First-principles data

The recoil ejection of HfF from the surface of hydroxylated monoclinic HfO2(001), with 7.6 bridging OH per nm², then modified (added HF: 0.9 per nm²) (centre-of-mass kick of 18.02 eV on HfF along the outward normal, anchored by 6 Hf-O bonds, Hf 1.90 Å under the highest atom, 1.06 nm² cell, 0 K, one trajectory, fragment defined as the kicked atoms plus attached ligands, excluding any that came off) was studied in r2SCAN molecular dynamics (remark: may be off, as the trajectory didn't conserve energy well), where its surface-normal kinetic energy of the escaping fragment at 13.3 fs equals 16.30 eV, its surface-normal kinetic energy of the escaping fragment at 25.3 fs equals 14.02 eV, its surface-normal kinetic energy of the escaping fragment at 40.3 fs equals 11.38 eV, its surface-normal kinetic energy of the escaping fragment at 55.3 fs equals 9.08 eV, its surface-normal kinetic energy of the escaping fragment at 73.3 fs equals 7.22 eV and its surface-normal kinetic energy of the escaping fragment at 93.53 fs equals 5.54 eV.